A rhenium atom occupying a hafnium lattice site (Re_Hf) in CdI2-type hafnium(IV) sulfide was studied in r2SCAN+rVV10 (remark: the spin is unsure), where its μ_Re in the PAW sphere at defect charge state q = +1 equals 1.72 μB, its μ_Re in the PAW sphere at defect charge state q = 0 equals 2.27 μB, its μ_Re in the PAW sphere at defect charge state q = -1 equals 1.64 μB and its μ_Re in the PAW sphere at defect charge state q = -2 equals 1.03 μB. Within r2SCAN, a rhenium atom occupying an yttrium lattice site (Re_Y) in yttrium aluminum garnet (Y3Al5O12) (remark: the spin is unsure) is found to have a μ_Re in the PAW sphere at defect charge state q = +2 of 1.69 μB, a μ_Re in the PAW sphere at defect charge state q = -1 of 2.61 μB and a μ_Re in the PAW sphere at defect charge state q = -2 of 1.81 μB.